optB88-vdW//rev-vdW-DF2 predicts that Al(Me-amd)(CH3)2 adsorbed on Al/Co-terminated CoAl(110) (Me-amd: N,N'-dimethylacetamidinate) (remark: the same calculation in rev-vdW-DF2 missed its lab check on binding energies; a bond is so stretched that an adsorbate may be little more than its pieces) has a harmonic-oscillator adsorption free energy at 10 Pa, 300 °C of 0.02 eV and a harmonic-oscillator adsorption free energy at 10 Pa, 400 °C of 0.34 eV.

optB88-vdW//rev-vdW-DF2 predicts that cyclo[CH(SiH<sub>3</sub>)CHCHCHCH] on Ni/Si-terminated NiSi(010) (b < a < c) (remark: the same calculation in rev-vdW-DF2 missed its lab check on binding energies) has a harmonic-oscillator adsorption free energy at 10 Pa, 200 °C of -0.92 eV, a harmonic-oscillator adsorption free energy at 10 Pa, 300 °C of -0.59 eV and a harmonic-oscillator adsorption free energy at 10 Pa, 400 °C of -0.27 eV.

rev-vdW-DF2 predicts that SiI2 adsorbed on Si-terminated HfSi(210) (axes b < c < a) (remark: this method missed its lab check on binding energies) has a harmonic-oscillator adsorption free energy at 10 Pa, 200 °C of -1.87 eV, a harmonic-oscillator adsorption free energy at 10 Pa, 300 °C of -1.60 eV and a harmonic-oscillator adsorption free energy at 10 Pa, 400 °C of -1.34 eV.

rev-vdW-DF2 predicts that CH<sub>2</sub>CHCHCH<sub>2</sub>(ads) on HfN(100) with Hf/N termination (remark: this method missed its lab check on binding energies) has a harmonic-oscillator adsorption free energy at 10 Pa, 200 °C of -1.06 eV, a harmonic-oscillator adsorption free energy at 10 Pa, 300 °C of -0.79 eV and a harmonic-oscillator adsorption free energy at 10 Pa, 400 °C of -0.51 eV.